| crystal | symmetry | system | theory | remark | result |
|---|---|---|---|---|---|
| Os4MnV5 | P4/mmm, #123 | on the lattice of V5MnFe4 | PBEsol+DMFT | - | largest lasting moment of a d shell in the paramagnet 0.279 μB; largest instantaneous moment of a d shell 1.882 μB; mass enhancement of the quasiparticles 1.244 |
| NiLaO3 | Imma, #74 | -4.5% biaxial strain in the (001) plane | PBEsol+DMFT | - | largest lasting moment of a d shell in the paramagnet 0.496 μB; largest instantaneous moment of a d shell 1.328 μB; mass enhancement of the quasiparticles 2.438 |
| Co3Ni4 | I4/mmm | - | PBEsol+DMFT | - | largest lasting moment of a d shell in the paramagnet 1.042 μB; largest instantaneous moment of a d shell 1.663 μB; mass enhancement of the quasiparticles 2.309 |
| Cs2FeBrF6 | I4/mmm | -1.2% uniaxial strain along [110] | PBEsol+DMFT | - | largest lasting moment of a d shell in the paramagnet 4.791 μB; largest instantaneous moment of a d shell 4.811 μB |
| Fe3Cr | Pm-3n, #223 | - | PBEsol+DMFT | - | largest lasting moment of a d shell in the paramagnet 1.518 μB; largest instantaneous moment of a d shell 2.306 μB; mass enhancement of the quasiparticles 3.788 |
| NiTeBr | C2/m, #12 | - | PBEsol+DMFT | - | largest lasting moment of a d shell in the paramagnet 0.176 μB; largest instantaneous moment of a d shell 1.010 μB; mass enhancement of the quasiparticles 1.325 |
| Pd4Pt3Fe4Mn | Pmmm, #47 | +3% shear strain between [100] and [010] | PBEsol+DMFT | not the ground state | largest lasting moment of a d shell in the paramagnet 3.871 μB; largest instantaneous moment of a d shell 3.982 μB |
| AlCo2Si2 | P-3m1, #164 | - | PBEsol+DMFT | - | largest lasting moment of a d shell in the paramagnet 0.000 μB; largest instantaneous moment of a d shell 1.285 μB; mass enhancement of the quasiparticles 1.185 |
| TaVSi | I4/mmm, #139 | - | PBEsol+DMFT | - | largest lasting moment of a d shell in the paramagnet 0.628 μB; largest instantaneous moment of a d shell 2.025 μB; mass enhancement of the quasiparticles 1.501 |
| MoNb2ZrB4 | R-3m, #166 | - | PBEsol+DMFT | - | largest lasting moment of a d shell in the paramagnet 0.044 μB; largest instantaneous moment of a d shell 1.703 μB; mass enhancement of the quasiparticles 1.045 |
| TaNb2Si2 | P4/mbm | - | PBEsol+DMFT | - | largest lasting moment of a d shell in the paramagnet 0.061 μB; largest instantaneous moment of a d shell 1.704 μB; mass enhancement of the quasiparticles 1.046 |
| Fe3SiTe2 | P63/mmc, #194 | - | PBEsol+DMFT | - | largest lasting moment of a d shell in the paramagnet 1.671 μB; largest instantaneous moment of a d shell 2.274 μB; mass enhancement of the quasiparticles 3.046 |